Simulation summary

α-cristobalite SiO2(101) with 4.9 single silanols per nm², band of the Si-O stretch of OH bonded to Si (mixed with the bend of OH bonded to Si; motion of the slab's own bonds; 5 modes per cell) at the reacting site before the step O-H* + GaMe3 → O-GaMe2* + CH4, 1.6 nm² cell by rev-vdW-DF2 (remark: such values missed their lab check in r2SCAN+rVV10) → harmonic vibrational frequency (intensity-weighted average) 894 cm⁻¹
cubic yttrium sesquioxide, complex of a silicon atom occupying an yttrium lattice site and a fluorine atom occupying an oxygen lattice site, charge -1, C1 symmetry, local vibrational mode: the highest of 2, mainly a stretch of O-Si by DFT (r2SCAN) (remark: its lab check passed, but had no case like this) → vibrational frequency in the harmonic approximation 753 cm⁻¹, ω_harm (defect ²⁸Si → ³⁰Si) 746 cm⁻¹, ¹⁸O-labelled mode wavenumber in the harmonic approximation (label replacing one ¹⁶O at 1.71 Å from the Si of the defect) 729 cm⁻¹
1 ML Ge/Si(001)-2×1, otherwise H-covered, band of the symmetric Si-H stretch of SiH2 bonded to two Ge (one mode per cell) at the reacting site before the step SiH2* → Si* + H2(g) (bridging the two atoms of one dimer (Ge and Ge)), in-plane cell area of 2.4 nm² by r²SCAN+rVV10 → vibrational frequency in the harmonic approximation 2197 cm⁻¹, Morse-corrected vibrational frequency 2116 cm⁻¹, harmonic frequency with H replaced by D 1570 cm⁻¹
4H-SiC [P63mc], S on Si's site, 4H polytype, charge +2, C3v symmetry, local vibrational mode: the highest of 3, mostly of atoms other than the defect's S, in a phonon gap by HSE06 at r²SCAN's lattice (remark: its lab check passed, but had no case like this) → vibrational frequency in the harmonic approximation 711 cm⁻¹
Rh(111) (clean), band of the antisymmetric Mo-O stretch of O bonded to Mo and Rh (one mode per cell) at the reacting site after the step MoO2Cl2 → MoO2Cl* + Cl*, in-plane cell area of 1.0 nm² by r²SCAN+rVV10 (remark: such values missed their lab check in r2SCAN+rVV10; the product may have lower forms) → vibrational frequency in the harmonic approximation 793 cm⁻¹
β-Si3N4(0001) with 6.0 NH2 and 6.0 NH per nm², band of the rock of NH2 bonded to Si (2 modes per cell) at the reacting site after the step N-H* + SiPh(OMe)3 → N-SiPh(OMe)2* + MeOH, 1.5 nm² cell by r²SCAN+rVV10 (remark: such values missed their lab check in r2SCAN+rVV10; the product may have lower forms) → harmonic vibrational frequency (intensity-weighted average) 917 cm⁻¹, harmonic frequency with H replaced by D 718 cm⁻¹
MgO (magnesium monoxide), complex of a vacant oxygen site and a boron atom occupying a magnesium lattice site, charge +2, Cs symmetry, local vibrational mode: the 4th highest of 4 by DFT (r2SCAN) (remark: its lab check passed, but had no case like this) → vibrational frequency in the harmonic approximation 746 cm⁻¹, mode wavenumber in the harmonic approximation (defect B as B-10 rather than B-11) 767 cm⁻¹
Ag(111) (clean), band of the antisymmetric C-H stretch of CH3 bonded to Si (6 modes per cell) at the reacting site after the step SiMe3(NMe2) → SiMe3* + NMe2*, in-plane cell area of 1.2 nm² by DFT-PBEsol (remark: such values missed their lab check in r2SCAN+rVV10; the product may have lower forms) → harmonic vibrational frequency (intensity-weighted average) 3006 cm⁻¹
GaN (gallium mononitride), complex of an interstitial fluorine atom and an interstitial fluorine atom, charge -1, Cs symmetry, further mode above the host's phonon bands: the 2nd highest of 3, largest on an N with 4 Ga as neighbours by DFT (r2SCAN) → vibrational frequency in the harmonic approximation 767 cm⁻¹
Cu(110) (clean), band of the skeletal bend at N bonded to two C and two Cu (mixed with the symmetric Cu-N stretch of N bonded to two C and two Cu; rock of CH3 bonded to N; one mode per cell) at the reacting site after the step SiMe3(NMe2) → SiMe3* + NMe2*, in-plane cell area of 1.1 nm² by r²SCAN+rVV10 (remark: such values missed their lab check in r2SCAN+rVV10; the product may have lower forms) → vibrational frequency in the harmonic approximation 489 cm⁻¹, harmonic frequency with H replaced by D 425 cm⁻¹
zinc-blende InP [F-43m], Cd on In's site next to P on In's site, charge -1, C1 symmetry, local vibrational mode: the 3rd highest of 10, mostly of atoms other than the defect's P, in a phonon gap by DFT (r2SCAN) (remark: its lab check passed, but had no case like this; less sure, as it changed much with one k-point) → vibrational frequency in the harmonic approximation 285 cm⁻¹
bare Al(111), band of the skeletal bend at C bonded to Mo and O (mixed with the skeletal bend at Mo bonded to three Al and five C; the 4th highest in wavenumber of 4 such; one mode per cell) at the reacting site after the step Mo(CO)6 → Mo(CO)5* + CO*, 1.1 nm² cell by r²SCAN+rVV10 (remark: such values missed their lab check in r2SCAN+rVV10; the product may have lower forms) → vibrational frequency in the harmonic approximation 337 cm⁻¹